CuMg4O5 (C2/m) by r²SCAN → slope of Eg versus pressure -16.0 meV/GPa, theoretical volume deformation potential of the band gap aV 2.46 eV, theoretical dE_g^dir/d ln V 2.07 eV, slope of ln(magnetic moment) vs. ln(volume) -0.12, inverse volume compressibility 154 GPa